Simulation summary

With r²SCAN, we obtain for an O atom (bonded to 1 In, 2 Ga and 1 Zn; 3.48 Å from the defect) at interstitial H (charge -1; as a hydroxyl; nearest metals Zn at 2.4 Å, Zn at 2.4 Å, Ga at 2.6 Å, In at 2.9 Å and In at 3.5 Å) in InGaZnO4 (amorphous, low density, 5.24 g/cm³) (remark: not checked against measurements; a learned potential made the glass; it may ionize in a larger cell; metals trap two of the electrons, and in HSE06 such forms are almost never as stable as charge +1; without the cell's charged background, about 0.2 eV higher per unit of positive charge; with the core hole its sign may differ) an initial-state O 1s binding-energy shift (relative to its element's mean in the defect-free film) of 0.74 eV and an initial-state O 1s binding-energy shift (relative to the same atom without the defect) of -0.13 eV.